B2 CoGa by GW (G₀W₀@PBEsol) => calculated band gap 0.0 eV
BaZnOPo (space group P6_3mc, hexagonal) by r2SCAN => lowest optical phonon at the zone centre (negative if imaginary) 32.70 cm⁻¹
HfPt2SSe5 (space group P3m1, trigonal), keeping the TiPt2SSe5 lattice by rVV10 (remark: without LO-TO splitting) => top optical phonon 303 cm⁻¹
ordered Mg0.25Cd0.75Se (space group P-43m, cubic) by HSE06 (remark: doubtful: it includes the strain energy of another functional's geometry) => energy of mixing from MgSe and CdSe in the F-43m structure 0.715 meV/atom
H4FeO2Br2 (space group C2/m, monoclinic) by PBEsol (remark: without LO-TO splitting) => top optical phonon 3355 cm⁻¹
Rb2Li2SrP2 (space group R-3m) by revTPSS (remark: doubtful: it includes the strain energy of another functional's geometry) => energy of formation -0.6 eV per atom
HfZrCSe (space group P-6m2, hexagonal) by PET-OMAD-S (machine-learned potential) => elastic constant C44 131.4 GPa, Poisson's ratio (Hill average) 0.222, longitudinal speed of sound in a polycrystal 5.584 km/s, transverse speed of sound in a polycrystal 3.337 km/s, elastic Debye temperature 439.0 K
In2YSi2 (space group I4/mmm, tetragonal) by PBEsol => energy of formation -0.1 eV per atom
ordered Sc0.75Al0.25N (space group Pm-3m, cubic), external pressure of 2 GPa by r2SCAN (remark: without LO-TO splitting) => top optical phonon 585 cm⁻¹
ordered In0.75Ga0.25Se (space group R3m, rhombohedral), (0001) biaxial strain, ε = +1.5% by HSE06+D3(BJ) => volume 27 Å³ per atom
TiWCu2Ge4 (space group P4mm, tetragonal) by PET-OMat-S (machine-learned potential) => bulk modulus 128 GPa
Hf2S (space group P6_3/mmc, hexagonal), (0001) biaxial strain, ε = -1.5% by rev-vdW-DF2 => volume 19 Å³ per atom
LuNi4Au (space group F-43m) by HSE06 => lowest optical phonon at the zone centre (negative if imaginary) 109.1 cm⁻¹
ordered Ga0.5Al0.5As (space group P2_1/m, monoclinic), keeping the GaAlP2 lattice by HSE06 => calculated band gap 0.7 eV
Cd5S2Se3 (space group R3m), -1% biaxial strain in the (0001) plane by PBEsol => calculated band gap 0.5 eV
monoclinic Cu2GeS3 (space group Cc), +1.6% uniaxial strain along [001], other dimensions held by PBEsol => energy relative to the unstrained cell 1.898 meV/atom, uniaxial stress, positive in tension 2.100 GPa